DFT results

[OFR2] Au2ZnMgRb2Te4 (C222, orthorhombic): theoretical E_gap = 1.9 eV
[SOGGA] GaAl3Hg4Co4Rh4 (P-43m, cubic) (remark: doubtful: it includes the strain energy of another functional's geometry): mixing enthalpy with respect to F-43m RhCoHgAl and F-43m RhCoHgGa = -0.969 meV per atom
[DFT (PBEsol)] WNbHfC3(11-20) surface (P3m1, trigonal), d_slab = 4.7 Å: electron work function = 4.1 eV
[DFT (PBEsol)] AlBa2 (C2/m, monoclinic): density of states N(E) averaged over approximately E_F ± 0.2 eV = 1.489 states/eV per atom
[r2SCAN meta-GGA] ordered Cd0.75Zn0.25S (Amm2, orthorhombic), neutral Zn_i, 32-atom supercell, referenced to the pure elements: ΔE_f = 2.5 eV
[DFT (PBEsol)] Au3Ag3Ga (P63/m), Pb substituting for Ga, 1 in 4: substitution energy E_sub = 0.8 eV
[PET-OMAD-S (machine-learned potential)] Sr4In2Au6Sn3Ge5 (Fmm2): bulk modulus K = 68 GPa
[vdW-DF-cx] AgPt3La2Si4 (P-4m2, tetragonal): E_f = -1.0 eV/atom